HSE run on InGa2AlSb4 (P-42m) finished: elastic Debye temperature = 259.3 K
GGA-PBEsol run on LaIrGaSi (Cmcm) finished: elastic Debye temperature = 242.0 K
r²SCAN run on Sr4Al5Sn (Amm2), on the lattice of Sr4Al5Ga finished: elastic Debye temperature = 303.5 K
GGA-PBEsol run on CdZn2STe2 (C222) finished: elastic Debye temperature = 230.6 K
r²SCAN run on Li3In (I4/mmm) finished: elastic Debye temperature = 280.6 K
r²SCAN run on LaAg6Si2 (P4/mmm) (remark: doubtful) finished: elastic Debye temperature = 248.9 K
LDA run on Ca2BiI (R-3m), on the lattice of Sr2BiI finished: elastic Debye temperature = 150.5 K
GGA-PBEsol run on Pt5Zn3 (Pbam), on the lattice of Pt5Al3 finished: elastic Debye temperature = 281.4 K